When zinc-blende InP (F-43m) is calculated with strained cells' stresses (r²SCAN), the longitudinal elastic modulus (AMSET input) is 114 GPa. When triclinic Bi$_3$W$_2$SbO$_{12}$ (P1) is calculated with strained cells' stresses (r²SCAN), the longitudinal elastic modulus (AMSET input) is 114 GPa. We ran strained cells' stresses (r²SCAN) on orthorhombic Cu$_2$MgSiSe$_2$S$_2$ (Pmn2$_1$) (temperature: 600, bands: hse06, carriers: holes, doping: 19) and found that its longitudinal elastic modulus (AMSET input) is 110 GPa. We ran strained cells' stresses (r²SCAN) on rhombohedral ZnInPS (R3m) and found that its longitudinal elastic modulus (AMSET input) is 112 GPa. When hexagonal Sr$_3$(BO$_3$)As (P6$_3$/mmc) (temperature: 900, bands: hse06, carriers: holes, doping: 19) is calculated with strained cells' stresses (r²SCAN+rVV10), the longitudinal elastic modulus (AMSET input) is 118 GPa. We ran strained cells' stresses (r²SCAN) on monoclinic dialuminum tritelluride (Cc) and found that its longitudinal elastic modulus (AMSET input) is 50 GPa. When SnGe2Si (I-42d) is calculated with strained cells' stresses (r²SCAN), the longitudinal elastic modulus (AMSET input) is 133 GPa. We ran strained cells' stresses (r²SCAN+rVV10) on chalcopyrite zinc tin diphosphide (I$\bar{4}$2d) and found that its longitudinal elastic modulus (AMSET input) is 134 GPa. We ran strained cells' stresses (r²SCAN+rVV10) on orthorhombic zirconium tin selenide ZrSnSe$_4$ (Imm2) and found that its longitudinal elastic modulus (AMSET input) is 49 GPa. We ran strained cells' stresses (r²SCAN) on tetragonal silver orthosilicate (P4$_2$/n) and found that its longitudinal elastic modulus (AMSET input) is 88 GPa. When cubic strontium bismuth nitride Sr$_3$BiN (Pm$\bar{3}$m) is calculated with strained cells' stresses (r²SCAN), the longitudinal elastic modulus (AMSET input) is 101 GPa. We ran strained cells' stresses (r²SCAN) on rhombohedral zirconium tin oxide ZrSnO$_3$ (R3m) (temperature: 900, bands: hse06, carriers: holes, doping: 19) and found that its longitudinal elastic modulus (AMSET input) is 181 GPa. When rhombohedral ZnAlPSe (R3m) is calculated with strained cells' stresses (r²SCAN+rVV10), the longitudinal elastic modulus (AMSET input) is 134 GPa. We ran r²SCAN on orthorhombic tantalum palladium selenide Ta$_2$Pd$_3$Se$_8$ (Pbam) (temperature: 300, carriers: holes, doping: 19) and found that its longitudinal elastic modulus (AMSET input) is 48 GPa. We ran strained cells' stresses (r²SCAN) on cubic barium lanthanum oxide BaLa$_2$O$_4$ (Fd$\bar{3}$m) and found that its longitudinal elastic modulus (AMSET input) is 130 GPa. When orthorhombic MgCd$_2$Se$_2$S (Cmc2$_1$) is calculated with strained cells' stresses (r²SCAN), the longitudinal elastic modulus (AMSET input) is 76 GPa.